{"formula": "Ag5Zn", "sg": "Pmmm", "xc": "GAM", "mean atomic volume [Å^3/atom]": 19}
{"formula": "B2CuMo2", "sg": "Immm, No. 71", "xc": "r²SCAN+SOC", "mean atomic volume [Å^3/atom]": 10}
{"formula": "Mg2Zn2Se3Te", "sg": "Cm", "xc": "r²SCAN", "mean atomic volume [Å^3/atom]": 23}
{"formula": "Li3PTeSe3", "sg": "Cm", "xc": "LDA", "mean atomic volume [Å^3/atom]": 23}
{"formula": "Co2Ir3Ti3", "sg": "P-62m, No. 189", "case": "-3.6% axial strain in the [0001] direction", "xc": "GGA-PBEsol", "mean atomic volume [Å^3/atom]": 13}
{"formula": "Ba2Pt2Zn", "sg": "R-3m, No. 166", "xc": "SevenNet-0 (machine-learned potential)", "mean atomic volume [Å^3/atom]": 36}
{"formula": "SSe2TeZn4", "sg": "Pmm2, No. 25", "xc": "HISS", "mean atomic volume [Å^3/atom]": 23}
{"formula": "AlCuSe4Sn", "sg": "I-4, No. 82", "xc": "LAK", "mean atomic volume [Å^3/atom]": 26}
{"formula": "Ga3Al2P2Sb3", "sg": "R3m", "xc": "r²SCAN", "mean atomic volume [Å^3/atom]": 25}
{"formula": "RbIBr2", "sg": "R-3m", "xc": "PBEsol+D4", "mean atomic volume [Å^3/atom]": 35}
{"formula": "Ir2RhV", "sg": "P4/mmm, No. 123", "case": "biaxially strained by +1% in the (110) plane", "xc": "LDA", "mean atomic volume [Å^3/atom]": 13}
{"formula": "In5NSb4", "sg": "I-4", "xc": "r²SCAN", "mean atomic volume [Å^3/atom]": 30}
{"formula": "Pd2PtSc", "sg": "P4/mmm, No. 123", "xc": "r²SCAN", "mean atomic volume [Å^3/atom]": 16}
{"formula": "As7Ge4N", "sg": "R3, No. 146", "xc": "HSEsol", "mean atomic volume [Å^3/atom]": 18}
{"formula": "Ge2S3SbScSe2", "sg": "Cm, No. 8", "xc": "HSE", "mean atomic volume [Å^3/atom]": 25}
{"formula": "Ca3Se4Sn", "sg": "P4/mmm, No. 123", "case": "at 1 gigapascals", "xc": "r²SCAN+D3(BJ)", "mean atomic volume [Å^3/atom]": 26}